Ni6IrPt (P4/mmm, no. 123) was studied in DFT-r2SCAN, where its iridium electric field gradient (V_zz) equals -1.36 ×10²¹ V/m², its (V_xx − V_yy)/V_zz at the Ir site equals 0.00, its Ir quadrupolar coupling constant C_Q (absolute value) equals 26.8 MHz, its maximum iridium nuclear quadrupole resonance (NQR) frequency equals 13.4 MHz, its platinum electric field gradient (V_zz) equals 0.83 ×10²¹ V/m² and its (V_xx − V_yy)/V_zz at the Pt site equals 0.00.
BaIrAl (Pnma, no. 62) was studied in DFT-r2SCAN, where its Ir quadrupolar coupling constant C_Q (absolute value) equals 191 MHz and its maximum iridium nuclear quadrupole resonance (NQR) frequency equals 107 MHz.
Within r²SCAN with HSE06 band edges, Bi-site Sn in NdBi2O4Br (P4/mmm, no. 123) (under the most favorable growth conditions for the defect) is found to have a formation energy at the VBM for charge state +1 of 0.21 eV.
Cs2LiHgBr5 (Cmc2_1, no. 36) was studied in r²SCAN+rVV10, where its Hg quadrupolar coupling constant C_Q (absolute value) equals 213 MHz and its maximum mercury nuclear quadrupole resonance (NQR) frequency equals 110 MHz.
Within DFT-r2SCAN, BaIr2Al3 (Cmcm, no. 63) is found to have an iridium electric field gradient (V_zz) of -32.3 ×10²¹ V/m² and a (V_xx − V_yy)/V_zz at the Ir site of 0.02.
Within r²SCAN+rVV10, Rb6AuI5 (C2/m, no. 12) is found to have a gold electric field gradient (V_zz) of 0.164 ×10²¹ V/m², a (V_xx − V_yy)/V_zz at the Au site of 0.84, an Au quadrupolar coupling constant C_Q (absolute value) of 2.17 MHz and a maximum gold nuclear quadrupole resonance (NQR) frequency of 1.20 MHz.
Fe5IrSi2 (P-4m2) was studied in DFT-r2SCAN, where its iridium electric field gradient (V_zz) equals -0.63 ×10²¹ V/m², its (V_xx − V_yy)/V_zz at the Ir site equals 0.00, its Ir quadrupolar coupling constant C_Q (absolute value) equals 12.3 MHz, its maximum iridium nuclear quadrupole resonance (NQR) frequency equals 6.17 MHz and its (V_xx − V_yy)/V_zz at the Si site equals 0.08.
CaB5O7F3 (Cmc2_1, no. 36) (at T = 300 K) was studied in DFT-r2SCAN, where its upper cut-off frequency enclosing 50% of the integrated spectral thermal conductivity κ(ω) equals 71 cm-1.
SrMn2O6 (P-31m, no. 162) was studied in DFT-r2SCAN, where its magnon stiffness constant D equals 239 meV Å² and its magnetic exchange stiffness (A_ex) equals 3.4 pJ/m.
tetragonal Pd4Se(001) on top of cubic Sc4C3(100) was studied in r²SCAN+rVV10, where its interface dipole barrier equals 1.63 eV.
Within r²SCAN+rVV10 with HSE06 band edges, Fm-3m PbF2(111) on Cmcm DyCl3(010) (remark: 4f levels left out; this method missed its lab check) is found to have a conduction-band edge of PbF2 above that of DyCl3 of 0.89 eV.
Li5IrO6 (C2/m, no. 12) was studied in DFT-r2SCAN, where its iridium electric field gradient (V_zz) equals 5.10 ×10²¹ V/m², its (V_xx − V_yy)/V_zz at the Ir site equals 0.18, its Ir quadrupolar coupling constant C_Q (absolute value) equals 101 MHz and its maximum iridium nuclear quadrupole resonance (NQR) frequency equals 50.6 MHz.
BiOI/In2Se3-oct bilayer was studied in r²SCAN+rVV10 with HSE06 band edges, where its conduction-band edge of BiOI above that of In2Se3-oct equals 0.511 eV.
Within DFT-r2SCAN, NiPd4Au (Pmmm) is found to have an Au quadrupolar coupling constant C_Q (absolute value) of 35.7 MHz and a maximum gold nuclear quadrupole resonance (NQR) frequency of 19.0 MHz.
Within r²SCAN with HSE06 band edges, Si-site As in 4H-SiC (P6_3mc, no. 186) (Wyckoff position 2a (0, 0, 0)) (remark: further charges may be stable) is found to have a transition level ε(0/+) measured from the VBM of 3.09 eV. Measurements on SiC (4H, P63mc) find a defect level below the conduction band of 67 meV, or 0.067 eV (for As, donor, hexagonal site, Hall effect).
Within DFT-r2SCAN, Cs2VTe2Se (C2/m) is found to have a mean spins by Hirshfeld partitioning (V) of 0.57 μB.
a cubic Bi2Sn2O7(110)/ferroelectric orthorhombic ZrO2(110) stack was studied in r²SCAN+rVV10 with HSE06 band edges (remark: this method missed its lab check), where its conduction-band edge of Bi2Sn2O7 above that of ZrO2 equals -2.09 eV.
Ti2TaO6 (P42nm) was studied in DFT-HSE06, where its theoretical smallest valence-to-conduction band separation at the same k-point equals 1.73 eV.
Within DFT-r2SCAN, the 193Ir Mössbauer effect in Ti6IrZn5 (Cmmm, no. 65) is found to have a quadrupole splitting ΔE_Q of Ir of 0.88 mm/s, an iridium electric field gradient (V_zz) of 5.12 ×10²¹ V/m² and a (V_xx − V_yy)/V_zz at the Ir site of 0.87.
Ni5Pt2 (C2/m, no. 12) was studied in r²SCAN + SOC, where its m_orb(Pt) for M ∥ [1 0 −0.64] equals 0.103 Bohr magnetons and its m_orb(Pt) for M ∥ [0.41 0 1] equals 0.100 Bohr magnetons.
Ba8Au2Si (Cm, no. 8) was studied in DFT-r2SCAN, where its gold electric field gradient (V_zz) equals -17.6 ×10²¹ V/m², its (V_xx − V_yy)/V_zz at the Au site equals 0.44, its Au quadrupolar coupling constant C_Q (absolute value) equals 233 MHz and its maximum gold nuclear quadrupole resonance (NQR) frequency equals 120 MHz.
Within DFT-r2SCAN, YCrIn5 (P4/mmm, no. 123) is found to have an energy above the convex hull of 15 meV per atom.
Within DFT-r2SCAN, Ca3Au2Sn2 (C2/m, no. 12) is found to have a gold electric field gradient (V_zz) of 43.8 ×10²¹ V/m², a (V_xx − V_yy)/V_zz at the Au site of 0.43, an Au quadrupolar coupling constant C_Q (absolute value) of 579 MHz and a maximum gold nuclear quadrupole resonance (NQR) frequency of 298 MHz.
Within DFT-r2SCAN, Ba3PtAg2 (P2/m, no. 10) is found to have a platinum electric field gradient (V_zz) of -7.75 ×10²¹ V/m² and a (V_xx − V_yy)/V_zz at the Pt site of 0.84.